{"formula": "tetragonal (P42/nmc) Hf0.5Zr0.5O2 with Ga on 6.25% of the cation sites and Ta on 6.25% of the cation sites", "case": "stress-free, one quasi-random Hf14Zr14Ga2Ta2O64 cell", "xc": "HSE06 on r²SCAN+rVV10 geometries", "remark": "not checked against measurements", "computed VBM–CBM gap (counting any defect levels) [eV]": 5.41}
{"formula": "SrTiO₃-based perovskite alloy with 1 La on the Sr sublattice and 1 Al on the Ti sublattice per 4 formula units", "case": "lowest-energy arrangement considered, 0% biaxial epitaxial strain, (111) film, SG P1", "xc": "LDA", "remark": "not checked against measurements; for one orientation of the dopants", "computed VBM–CBM gap [eV]": 2.03}
{"formula": "polar orthorhombic Hf₀.₅Zr₀.₅O₂ with Ge substituting for 6.25% of the cations", "case": "film orientation (111), +1% biaxial strain, Hf₁₅Zr₁₅Ge₂O₆₄ simulation cell, one quasi-random structure", "xc": "HSE06 on r²SCAN+rVV10 geometries", "remark": "not checked against measurements", "computed VBM–CBM gap (counting any defect levels) [eV]": 5.57}
{"formula": "Bi-doped, O-deficient tetragonal Hf₀.₅Zr₀.₅O₂ (P42/nmc) with Bi on 12.5% of cation sites and compensating vacancies on 3.12% of O sites", "case": "zero stress, one Hf₁₄Zr₁₄Bi₄O₆₂ special quasirandom structure (SQS)", "xc": "HSE06", "remark": "not checked against measurements; the tetragonal cell is distorted, and is tetragonal only on average", "computed VBM–CBM gap (counting any defect levels) [eV]": 4.46}
{"formula": "N-doped monoclinic ZrO₂ (P21/c) with N on 3.12% of anion sites and charge-compensating vacancies on 1.56% of O sites", "case": "lattice-matched to the (001) plane of the polar phase at -2% biaxial strain, in its own lowest-energy orientation, Zr₃₂O₆₁N₂ supercell", "xc": "r²SCAN+rVV10", "remark": "not checked against measurements", "computed VBM–CBM gap (counting any defect levels) [eV]": 3.75}
{"formula": "AlN:La (16.7 cat%), layered hexagonal structure with the layers fixed flat", "case": "epitaxial constraint: wurtzite-phase (0001), biaxial strain 0%, single quasirandom configuration, Al₄₀La₈N₄₈", "xc": "HSE06 on r²SCAN+rVV10 geometries", "remark": "this method missed its lab check", "computed VBM–CBM gap (counting any defect levels) [eV]": 2.90}
{"formula": "TiO₂ anatase", "case": "(101)-oriented film under +0.5% biaxial strain, space group C2/m", "xc": "r²SCAN+rVV10", "remark": "not checked against measurements", "computed VBM–CBM gap [eV]": 2.55}
{"formula": "ZrO₂ + 6.25 at.% Y + 6.25 at.% Ta (cation basis), orthorhombic Pbca, antipolar", "case": "film constrained in plane to the (001) net of the polar phase, biaxially strained by -2%, own lowest-energy orientation, alloy modeled by one Zr₂₈Y₂Ta₂O₆₄ SQS", "xc": "LDA", "remark": "not checked against measurements", "computed VBM–CBM gap (counting any defect levels) [eV]": 3.57}
{"formula": "ZrO₂:Mg (Pca2₁, 3.12% cation-site substitution, 1.56% of O sites vacant for charge balance)", "case": "(111) thin film, in-plane biaxial strain +2%, one Zr₃₁MgO₆₃ quasirandom supercell, homogeneous ferroelectric switching along the Pbcm path in which O²⁻ penetrates the cation planes", "xc": "HSE06 on r²SCAN+rVV10 geometries", "computed VBM–CBM gap (at the transition state) [eV]": 4.93}
{"formula": "a 3-layer stack of H-MoTe2 in AbA BcB CbC stacking", "case": "sites lettered from the bottom, anions in capitals", "xc": "LDA", "remark": "not checked against measurements", "computed VBM–CBM gap [eV]": 0.81}
{"formula": "wurtzite-type Zn₀.₆₇Mg₀.₃₃O containing Ti at 2.08% of cation sites and charge-balancing cation vacancies at 2.08% of cation sites", "case": "zero stress, one Zn₃₀Mg₁₆TiO₄₈ special quasirandom structure (SQS)", "xc": "HSE06", "remark": "this method missed its lab check", "computed VBM–CBM gap (counting any defect levels) [eV]": 2.95}
{"formula": "gadolinium-doped wurtzite Al₀.₈₃Sc₀.₁₇N (8.33% of cation sites)", "case": "zero stress, one Al₃₆Sc₈Gd₄N₄₈ special quasirandom structure (SQS)", "xc": "HSE06", "remark": "this method missed its lab check; 4f levels left out", "computed VBM–CBM gap (counting any defect levels) [eV]": 4.54}
{"formula": "Hf₀.₅Zr₀.₅O₂:Mg (Pca2₁, 6.25% cation-site substitution, 3.12% of O sites vacant for charge balance)", "case": "stress-free, single Hf₁₅Zr₁₅Mg₂O₆₂ special quasirandom structure, collective polarization reversal through the Pbcm intermediate with oxygen crossing the cation planes", "xc": "HSE06 on r²SCAN+rVV10 geometries", "computed VBM–CBM gap (at the transition state) [eV]": 4.90}
{"formula": "wurtzite GaN with Gd on 41.7% of the cation sites", "case": "stress-free, one quasi-random Ga28Gd20N48 cell", "xc": "HSE06 on r²SCAN+rVV10 geometries", "remark": "this method missed its lab check; 4f levels left out", "computed VBM–CBM gap (counting any defect levels) [eV]": 2.71}
{"formula": "180° wall between polar domains on the (101̄0) plane of wurtzite LiI", "case": "zigzag 180° wall with IDB* atomic structure, -3% biaxial strain ⊥ P_s", "xc": "HSE06 on r²SCAN+rVV10 geometries", "remark": "not checked against measurements; small changes of the gap are unreliable", "computed VBM–CBM gap (of a single domain, on the supercell's k-mesh) [eV]": 5.38, "computed VBM–CBM gap (with the walls, on the supercell's k-mesh) [eV]": 5.38, "valence band maximum relative to that of a single domain [eV]": 0.02, "conduction-band edge shift relative to a single domain [eV]": 0.01}
{"formula": "Al-substituted rutile TiO₂ (8-f.u. supercell, 2 Al_Ti, 1 oxygen vacancy)", "case": "film orientation: (001), biaxial strain: +1%, space group: Cm, configuration: lowest in energy found", "xc": "DD-PBE0 on r²SCAN+rVV10 geometries", "remark": "not checked against measurements", "computed VBM–CBM gap [eV]": 3.79}
{"formula": "t-phase ZrO₂ (space group P42/nmc) with 9.38 cation% Ce", "case": "zero stress, one Zr₂₉Ce₃O₆₄ special quasirandom structure (SQS)", "xc": "r2SCAN", "remark": "not checked against measurements", "computed VBM–CBM gap (counting any defect levels) [eV]": 2.59}
{"formula": "Ca and Zr co-doped wurtzite GaN (25% and 25% of cation sites, respectively)", "case": "zero stress, one Ga₂₄Ca₁₂Zr₁₂N₄₈ special quasirandom structure (SQS)", "xc": "HSE06 on r²SCAN+rVV10 geometries", "remark": "this method missed its lab check", "computed VBM–CBM gap (counting any defect levels) [eV]": 2.54}
{"formula": "HfO₂:Pr (Pca2₁, 6.25% cation-site substitution, 1.56% of O sites vacant for charge balance)", "case": "zero stress, one Hf₃₀Pr₂O₆₃ special quasirandom structure (SQS)", "xc": "r2SCAN", "remark": "not checked against measurements; 4f levels left out", "computed VBM–CBM gap (counting any defect levels) [eV]": 3.95}
{"formula": "gallium-doped wurtzite Al₀.₈₃Sc₀.₁₇N (33.3% of cation sites)", "case": "zero stress, one Al₂₄Ga₁₆Sc₈N₄₈ special quasirandom structure (SQS)", "xc": "HSE06 on r²SCAN+rVV10 geometries", "remark": "this method missed its lab check", "computed VBM–CBM gap (counting any defect levels) [eV]": 4.55}
{"formula": "Ge-doped Pbcn HfO₂ (37.5 cat.% Ge)", "case": "zero stress, one Hf₂₀Ge₁₂O₆₄ special quasirandom structure (SQS)", "xc": "r2SCAN", "remark": "not checked against measurements", "computed VBM–CBM gap (counting any defect levels) [eV]": 3.68}
{"formula": "cation–anion co-doped tetragonal HfO₂ (P42/nmc) with Sc on 3.12% of cation sites and H on 1.56% of anion sites", "case": "zero stress, one Hf₃₁ScO₆₃H special quasirandom structure (SQS)", "xc": "HSE06", "remark": "not checked against measurements", "computed VBM–CBM gap (counting any defect levels) [eV]": 6.00}
{"formula": "tetragonal (P42/nmc) HfO2", "case": "clamped to the polar phase's (011) plane at -1% biaxial strain, in its own lowest orientation", "xc": "LDA", "remark": "not checked against measurements; the tetragonal cell is distorted, and is tetragonal only on average", "computed VBM–CBM gap [eV]": 4.03}
{"formula": "two-layer SnSe₂ with antiparallel alignment and atomic planes ordered AbC AcB from bottom to top", "case": "at 4 GPa vertical pressure, sites listed from the bottom up, capitals for anions", "xc": "optB86b-vdW", "remark": "not checked against measurements", "computed VBM–CBM gap [eV]": 0.47}